Simulation summary

compound	symmetry	case	theory	remark	result
bare Co(0001)	-	ordered monolayer of the alkyne C12H5F17 (R-C≡CH → RCC* + ½ H2, R = 1H,1H,2H,2H-perfluorodecyl), 3.81 molecules per nm², 2 per cell	r²SCAN+rVV10 on rev-vdW-DF2 geometries	not checked against measurements; uncertain by about 0.2 μB	coating-induced spin moment change of the ferromagnetic slab -0.4 μB per molecule
gallium monoarsenide	F-43m	Sn on the Ga sublattice at the As-terminated core of the Frank partial dislocation of vacancy character, 1/3⟨111⟩ partial dislocation, line along ⟨110⟩, fault in the (111) plane, core configuration of lowest energy found, periodic images of the defect 16.0 Å apart along the line	dielectric-dependent r²SCAN hybrid on r²SCAN geometries	the same calculation in r2SCAN missed its lab check in Si; includes the potential of a charged line, which depends on the cell	dislocation binding energy of the defect with charge +1, positive if attractive 0.41 eV
silicon (100) surface in the 2×1 reconstruction with one fluorine atom at each end of every dimer	-	etch step (*Si)2(*SiF)SiF → the surface without it + SiF2(g) (SiF2 leaving, with its neighbour's F; doped with P; P in place of a subsurface Si, two bonds from the site), A_cell = 1.18 nm²	r²SCAN+rVV10	a state is metallic, and so sensitive to the k-mesh; for the first to leave a perfect terrace; for very heavy doping, and the dopant's effect is uncertain by about 0.1 eV	ΔZPE of reaction to the separated products -0.14 eV
gallium mononitride	-	defect pair of In substituting for Ga and Mg substituting for Ga (InGa–MgGa), q = 0, S = 1/2, approximately C1 symmetry	PBEsol on HSE06 geometries	may not be the lowest state of this charge; the cell is far too small for this state; not a gapped ground state in this method; sensitive to the k-mesh	total net spin on gallium atoms 0.01 electrons; total net spin on indium atoms 0.00 electrons; total net spin on magnesium atoms 0.00 electrons; total net spin on nitrogen atoms 0.99 electrons
polar orthorhombic ZrO2 (space group Pca2₁)	-	(101)-oriented layer strained biaxially by -2%, whole-crystal polarization flip by way of the tetragonal polymorph	r²SCAN+rVV10	this method missed its lab check; real films switch at far lower fields	intrinsic coercive field for forward switching, from the steepest slope of the energy path 9.3 MV/cm; ideal coercive field from the steepest point of the switching energy profile, backward 9.4 MV/cm
Zn2SnO4	P4122	interstitial Ag	DFT (r2SCAN)	the guest may have taken a host atom's site	Bader charge of the Ag atom in charge state +4 1.34 e
gaseous Mo(EtCp)(CO)2	-	name: dicarbonyl(ethylcyclopentadienyl)molybdenum	binary-encounter-Bethe (BEB) theory on Hartree-Fock orbitals with an ωB97M-V threshold	not checked against measurements; its ionization threshold is unsure	total electron-impact ionization cross section at 8 eV 0.300 Å²; total electron-impact ionization cross section at 10 eV 1.30 Å²; total electron-impact ionization cross section at 12 eV 2.76 Å²
amorphous oxide of Ga and Zn in the atomic ratio 1:1	-	O atom (bonded to 2 Ga and 1 Zn; to 2 Ga and 2 Zn without the defect; 2.76 Å from the defect) at an O vacancy holding two H (charge +2; as one H on metal and a hydroxyl; the missing O was bonded to 2 Ga and 1 Zn; nearest metals Ga at 1.5 Å, Zn at 2.4 Å, Ga at 2.5 Å, Zn at 3.1 Å and Zn at 3.3 Å)	DFT (r2SCAN)	such values missed their lab check; a learned potential made the glass	oxygen-17 quadrupolar coupling C_Q 4.63 MHz; quadrupole asymmetry parameter η 0.42
gold dialuminide	Fm-3m	Ag diffusing by the vacancy mechanism, Al sublattice, paired with V_Al, rich limits at the elemental references or the onset of spontaneous vacancy formation, other compounds not considered	optB86b-vdW on r²SCAN geometries	the same calculation in r2SCAN missed its lab check; diffusion in real samples may be far faster	activation energy of diffusion with equilibrium vacancies, Au-rich 1.90 eV; activation energy of diffusion with equilibrium vacancies, Al-rich 2.56 eV
2H-tungsten(IV) sulfide	P63/mmc	N substituting for S (NS), 2H polytype, at the measured lattice, charge 0, C3v symmetry, local vibrational mode: the 2nd highest of 3, 2-fold degenerate	DFT (r2SCAN)	-	harmonic wavenumber 595 cm⁻¹; harmonic frequency from the reduced set of displacements used to compare functionals 599 cm⁻¹; harmonic LVM frequency (defect nitrogen as ¹⁵N instead of ¹⁴N) 575 cm⁻¹
reaction of BBr3 with (CH3)2NNH2 to form BBr2NHN(CH3)2 and HBr in the gas phase	-	-	CCSD(T)//ωB97X-D3(BJ)	the same calculation in ωB97M-V missed its lab check on activation energies; its basis overbinds saddles with such heavy atoms, so the barrier is probably too low	enthalpic barrier at 298 K from infinitely separated reactants along the singlet reaction path -7.7 kJ mol⁻¹
amorphous Ga-Zn oxide (Ga:Zn = 1:2)	-	O atom (bonded to 4 Zn; 3.52 Å from the defect) at interstitial H (charge -1; as H on metal; nearest metals Zn at 1.7 Å, Ga at 1.7 Å, Zn at 2.7 Å, Zn at 3.0 Å and Zn at 3.1 Å)	DFT (r2SCAN)	not checked against measurements; a learned potential made the glass; usually not the lowest form at this charge; without the cell's charged background, about 0.2 eV higher per unit of positive charge; with the core hole its sign may differ	O 1s BE shift (initial state only) vs. mean O BE of the defect-free film 0.16 eV; change in the atom's initial-state O 1s binding energy on introducing the defect -0.02 eV
amorphous oxide of Ga and Zn in the atomic ratio 2:1	-	O atom (bonded to 1 Ga and 2 Zn; 3.56 Å from the defect) at an O vacancy (charge +2; the missing O was bonded to 2 Ga and 1 Zn; nearest metals Ga at 2.3 Å, Zn at 2.3 Å, Ga at 2.4 Å, Ga at 3.1 Å and Ga at 3.4 Å)	DFT (r2SCAN)	such values missed their lab check; a learned potential made the glass	oxygen-17 quadrupolar coupling C_Q 4.83 MHz; quadrupole asymmetry parameter η 0.35
tetragonal P42/nmc ZrO2 co-doped with Y on 6.25% of cation sites and Cl on 3.12% of anion sites	-	stress-free, Zr30Y2O62Cl2 SQS supercell, one configuration	r²SCAN+rVV10	not checked against measurements; the tetragonal cell is distorted, and is tetragonal only on average	computed VBM–CBM gap (counting any defect levels) 4.07 eV
MgCl2(10-14)	-	reaction Mg* + SMe2(g) → Mg(SMe2)* at a top Mg atom (originally bonded to 5 Cl), 1.56 nm² slab cell	HSE06-D3(BJ)//r²SCAN+rVV10	not checked against measurements	reaction energy of ligand uptake -0.96 eV
SiH2(NHtBu)2 adsorbed on a free monolayer of WSe2	-	molecular adsorbate, areal density 0.66 nm⁻²	r²SCAN+rVV10 in VASP	not checked against measurements	E_ads (negative for stable adsorption) -0.65 eV